Computed values

CaCoLa2O6 (#148)
functional: r²SCAN+rVV10
density of states within about 0.4 eV of the Fermi level: 0.329 states/eV per atom
spin polarisation near the Fermi level: -98.20 %
largest spin moment on one atom: 0.794 μB

HfIn5Lu2 (#65)
functional: r2SCAN
density of states within about 0.4 eV of the Fermi level: 0.577 states/eV per atom
energy of mixing from Lu3In5 and Hf3In5 in the Cmmm structure: 17.00 meV/atom

layered perovskite O4RuSr2 (#139), Sc incorporated on the Sr sublattice, 1 in 10
functional: r2SCAN
lattice constant a: 3.861 Å
lattice constant c: 12.66 Å
mean distance from the doped site to its 9 nearest neighbours: 2.592 Å
change in volume per atom: -0.546 %

MnCoPdNi (P42/mmc), neutral Mn vacancy, 32-atom cell, from the pure elements
functional: PET-OMat-S (machine-learned potential)
defect formation energy: 1.99 eV

Al8Si (#139)
functional: r2SCAN
remark: doubtful
density of states within about 0.2 eV of the Fermi level: 0.386 states/eV per atom

Ta2CoAl3 (R-3m)
functional: BEEF-vdW
density of states within about 0.4 eV of the Fermi level: 0.797 states/eV per atom

CoFe2Mn3(010) slab (#35), 5.9 Å film
functional: r2SCAN
work function: 4.20 eV

PtSSe (#166), two-dimensional structure, 4 layers
functional: LDA
ionization energy: 5.74 eV

HgS2SeZn2(11-20) slab (#160), 5.9 Å film
functional: PBEsol
ionization energy: 5.88 eV

shortite C3Ca2Na2O9, Ge incorporated on the C sublattice (site 1 of 2), 1 in 6
functional: LDA
remark: doubtful: it includes the strain energy of another functional's geometry
substitution energy: 1.76 eV

Au5SbSi (#123), neutral Au-on-Si antisite, 28-atom cell, from the pure elements
functional: HSE06
remark: doubtful: it includes the strain energy of another functional's geometry
defect formation energy: 0.47 eV

Cu2Ga2MgSr (#164)
functional: PET-MAD-S 1.6 (machine-learned potential)
bulk modulus: 63 GPa

SnSi5C6 (P-4m2), neutral Sn vacancy, 48-atom cell
functional: r2SCAN
remark: doubtful: the moment doesn't fit the electron count, so bands are partly filled on this k-mesh
net spin moment of the cell: 1 μB
largest spin moment on one atom: 0.140 μB

CuPd2Zr(100) slab (#59), 6.8 Å film
functional: PBEsol
work function: 4.31 eV

MgPd2Sb (#225), Sn incorporated on the Sb sublattice, 1 in 8
functional: r²SCAN+rVV10+SOC
substitution energy: -0.37 eV

Ba2HfO14Sn4Zr (#5)
functional: SG4
hole mass (harmonic mean over directions): 2.476 m_e
energy of mixing from BaZrSn2O7 and BaHfSn2O7 in the C2 structure: 0.114 meV/atom